{"compound": "orthorhombic RbCa2Cl5 (rubidium calcium chloride)", "space_group": "Immm, #71", "method": "BLYP+D3(BJ)", "remark": "doubtful: it includes the strain energy of another functional's geometry", "formation enthalpy [eV atom⁻¹]": -2.78}
{"compound": "Hf5Sb4", "space_group": "I4/m", "method": "r2SCAN", "lattice parameter a [Å]": 10.93, "unit-cell edge length c [Å]": 3.790, "density [g cm⁻³]": 10.12, "average nearest-neighbor distance ⟨dNN⟩ [Å]": 2.916, "mean separation ⟨d⟩ between hafnium and its 12 closest neighbors [Å]": 3.218}
{"compound": "BaBr2", "space_group": "P31m", "system": "neutral Br vacancy (11-fold site), 27-atom cell", "method": "r2SCAN", "total spin moment per cell [μB]": 1.001, "highest spin moment of any atom [μB]": 0.016}
{"compound": "tetragonal Mn5Te4 (manganese telluride)", "space_group": "I4/m, #87", "method": "PBEsol", "formation enthalpy [eV atom⁻¹]": -0.05}
{"compound": "orthorhombic La2Au4Ga3Si (lanthanum gold gallium silicide)", "space_group": "C222, #21", "method": "HISS", "electronic density of states near the Fermi level (within about 0.4 eV) [states/eV per atom]": 0.382}
{"compound": "tetragonal intermetallic Y4AgZn", "space_group": "P4/mmm, #123", "system": "(110) face, 12.5 Å thick film", "method": "rev-vdW-DF2", "electronic density of states near the Fermi level (within about 0.2 eV) [states/eV per atom]": 1.393}
{"compound": "triclinic intermetallic LaAu10Ag2", "space_group": "P-1, #2", "method": "r2SCAN", "lattice parameter a [Å]": 5.621, "unit-cell edge length b [Å]": 7.232, "unit-cell edge length c [Å]": 7.235}
{"compound": "tetragonal intermetallic ZrPd3", "space_group": "I4/mmm, #139", "method": "EAM (force field)", "minimum optical phonon frequency ω_min at the Γ point (imaginary modes negative) [cm^-1]": 118.1}
{"compound": "tetragonal intermetallic Fe2RhPd", "space_group": "P4/mmm, #123", "method": "r2SCAN", "electronic density of states near the Fermi level (within about 0.4 eV) [states/eV per atom]": 0.554, "highest spin moment of any atom [μB]": 3.177}
{"compound": "Ga7AlTe4Se4", "space_group": "P3m1", "system": "neutral Ga vacancy (site 3 of 7), 48-atom cell, from the pure elements", "method": "HSE06+D3(BJ)", "remark": "doubtful: it includes the strain energy of another functional's geometry", "ΔEf [eV]": 2.19}
{"compound": "trigonal CdMn2Br6 (cadmium manganese bromide)", "space_group": "P-31m, #162", "system": "2D sheet, 1 ML", "method": "HISS", "computed electronic band gap [eV]": 4.95}
{"compound": "rhombohedral Zn2CrAl3O8 (zinc chromium aluminum oxide)", "space_group": "R-3m, #166", "method": "rev-vdW-DF2+U+SOC", "highest spin moment of any atom [μB]": 2.918, "max. abs. orbital moment on a single atom [μB]": 0.028}
{"compound": "orthorhombic MnGaB (manganese gallium boride)", "space_group": "Cmmm, #65", "method": "PBEsol", "computed electronic band gap [eV]": 0.00}
{"compound": "orthorhombic intermetallic SrNi2Ga2", "space_group": "Cmme, #67", "method": "vdW-DF3-opt2", "electronic density of states near the Fermi level (within about 0.4 eV) [states/eV per atom]": 0.608}
{"compound": "trigonal CNZr6", "space_group": "P-31c, #163", "system": "B-for-N substitution (BN), 1 out of 4", "method": "r2SCAN+rVV10", "substitutional energy [eV]": 3.71}
{"compound": "triclinic Br2NbO", "space_group": "P-1, #2", "system": "2D sheet, 2 layers thick", "method": "HSE12s", "computed electronic band gap [eV]": 1.82}